Calculated properties

* tetragonal PdAuNi₂Sn₈ (#139): WC (remark: doubtful: it includes the strain energy of another functional's geometry) ΔH_mix relative to PdNiSn₄ (P4/mmm) and AuNiSn₄ (P4/mmm) 2.141 meV/atom